Calculated properties

## tetragonal BaMgPt2Si (#119)
DFT-PBEsol results
resistivity times mean free path, ρλ (in the basal plane): 10.54 10⁻¹⁶ Ω m²
resistivity times mean free path, ρλ (along c): 26.01 10⁻¹⁶ Ω m²
Poisson's ratio (Hill average): 0.388
longitudinal speed of sound in a polycrystal: 3.576 km/s
transverse speed of sound in a polycrystal: 1.531 km/s
elastic Debye temperature: 188.1 K

## tetragonal HfSSc (#129)
DFT-PBEsol results
resistivity times mean free path, ρλ (in the basal plane): 11.88 10⁻¹⁶ Ω m²
resistivity times mean free path, ρλ (along c): 93.99 10⁻¹⁶ Ω m²
Poisson's ratio (Hill average): 0.293
longitudinal speed of sound in a polycrystal: 4.727 km/s
transverse speed of sound in a polycrystal: 2.558 km/s
elastic Debye temperature: 317.2 K

## Hf3Si (I4/mmm)
DFT-r2SCAN results
resistivity times mean free path, ρλ (in the basal plane): 14.12 10⁻¹⁶ Ω m²
resistivity times mean free path, ρλ (along c): 20.50 10⁻¹⁶ Ω m²

## hexagonal close-packed Al
WC results
resistivity times mean free path, ρλ (in the basal plane): 4.963 10⁻¹⁶ Ω m²
resistivity times mean free path, ρλ (along c): 4.421 10⁻¹⁶ Ω m²
energy relative to the fcc structure: 39.16 meV/atom

## tetragonal Hf2Te (#139)
DFT-r2SCAN results
resistivity times mean free path, ρλ (in the basal plane): 12.97 10⁻¹⁶ Ω m²
resistivity times mean free path, ρλ (along c): 11.35 10⁻¹⁶ Ω m²

## trigonal CoCuSn2 (#164)
DFT-r2SCAN results
resistivity times mean free path, ρλ (in the basal plane): 7.469 10⁻¹⁶ Ω m²
resistivity times mean free path, ρλ (along c): 18.39 10⁻¹⁶ Ω m²

## rhombohedral AlCaZn2 (#166), on the lattice of CaCu2Al
DFT-PBEsol results
resistivity times mean free path, ρλ (in the basal plane): 9.730 10⁻¹⁶ Ω m²
resistivity times mean free path, ρλ (along c): 14.46 10⁻¹⁶ Ω m²

## tetragonal CuLaYZn (#99)
DFT-r2SCAN results
resistivity times mean free path, ρλ (in the basal plane): 11.88 10⁻¹⁶ Ω m²
resistivity times mean free path, ρλ (along c): 17.89 10⁻¹⁶ Ω m²

## tetragonal Ca2InPd (#123)
DFT-PBEsol results
resistivity times mean free path, ρλ (in the basal plane): 13.52 10⁻¹⁶ Ω m²
resistivity times mean free path, ρλ (along c): 10.02 10⁻¹⁶ Ω m²
Poisson's ratio (Hill average): 0.309
longitudinal speed of sound in a polycrystal: 3.816 km/s
transverse speed of sound in a polycrystal: 2.006 km/s
elastic Debye temperature: 231.6 K

## tetragonal As2BaNiZn (#119)
DFT-PBEsol results
resistivity times mean free path, ρλ (in the basal plane): 12.59 10⁻¹⁶ Ω m²
resistivity times mean free path, ρλ (along c): 22.16 10⁻¹⁶ Ω m²
Poisson's ratio (Hill average): 0.319
longitudinal speed of sound in a polycrystal: 3.871 km/s
transverse speed of sound in a polycrystal: 1.994 km/s
elastic Debye temperature: 243.9 K

## rhombohedral BHf2Se (#160), on the lattice of Hf2CSe
DFT-r2SCAN results
resistivity times mean free path, ρλ (in the basal plane): 12.79 10⁻¹⁶ Ω m²
resistivity times mean free path, ρλ (along c): 36.57 10⁻¹⁶ Ω m²

## rhombohedral AuCNb2 (#160)
DFT-r2SCAN results
resistivity times mean free path, ρλ (in the basal plane): 9.028 10⁻¹⁶ Ω m²
resistivity times mean free path, ρλ (along c): 12.15 10⁻¹⁶ Ω m²